Q: What does r²SCAN+rVV10 give for Bi2Sb (I4/mmm)?
A: The density is 8.87 g/cm³, the energy above competing phases is 45 meV/atom, the cohesive energy is 2.57 eV/atom and the states at Fermi level is 0.10 per eV per atom.
Measurements on Bi2Sb (R-3m) find a density of 8.886 g/cm³ (287.15 K, specific gravity of Bi-Sb alloy).